Calculated properties

Q: What does r²SCAN give for CuMgScS3 (R3m)?
A: The calculated band-gap energy is 0.63 eV.

Task: estimate the r²SCAN result for Sm₂YAu₃Sb₄ (I4̄2d).
Answer: E_form -0.97 eV/atom

Task: estimate the r²SCAN result for ErPt₅Ga₂ (I4/mmm).
Answer: G 68 GPa and elastic modulus (E) 183 GPa

Task: estimate the HSE06 result for BeCN₂ (Pnma).
Answer: calculated band-gap energy 3.29 eV

Task: estimate the G0W0 with spin-orbit coupling result for famatinite In₀.₂₅Ga₀.₇₅As.
Answer: calculated band-gap energy 1.01 eV
Experimentally, In0.25Ga0.75As (alloy, F-43m) has a band gap of 1.18 eV (film, strained on GaAs, optical measurement).

Q: What does r²SCAN give for Y₂Co₁₄B (P4₂/mnm)?
A: The average volume per atom is 12.4 Å³/atom.

Q: What does r²SCAN give for the (022̄7) surface plane of Ba₃Sc₄O₉ (R3̄) (remark: perhaps lowered by a distortion)?
A: The surface energy σ is 1.07 J/m2.

Q: What does r²SCAN+rVV10 give for AgGa₁₁O₁₂F₁₂ (C2)?
A: The mass density is 5.58 g/cm³, the formation energy with respect to competing phases is 39 meV per atom and the cohesive energy of the solid is 4.55 eV/atom.

Task: estimate the r²SCAN, against HSE06's band edges result for interstitial Ru in ZnP2O6 (C2/c).
Answer: donor CTL below the CB minimum 3.47 eV and depth of the defect's deepest level from the nearer band edge 3.39 eV

Task: estimate the r²SCAN+U+rVV10 result for Cu₄(SeO₃)(SeO₄)₃ (Pm).
Answer: average volume per atom 12.5 Å³/atom

Task: estimate the r²SCAN+rVV10 result for Na₄Ag₂MnCl₈ (I4/mmm).
Answer: average volume per atom 22.3 Å³/atom

Task: estimate the r²SCAN result for the (1 0 0) surface plane of CdAl₂SnAs₄ (I4̄).
Answer: surface energy σ 0.78 J/m2

Task: estimate the r²SCAN result for Ba₃Te₂O₇ (C2/c).
Answer: E_form -2.17 eV/atom

Task: estimate the PBEsol result for Hf₃In₂C₂ (P3̄m1).
Answer: E_form -0.72 eV/atom

Q: What does r²SCAN give for the (0001) surface plane of Ru₃Zn₂ (P3̄m1)?
A: The surface energy σ is 0.75 J/m2.

Q: What does r²SCAN give for Na₂PtCuAl₄Ge₂ (P4/nmm)?
A: The mass density is 5.12 g/cm³, the formation energy with respect to competing phases is 35 meV per atom, the cohesive energy of the solid is 3.81 eV/atom and the total DOS at the Fermi energy is 0.14 per eV per atom.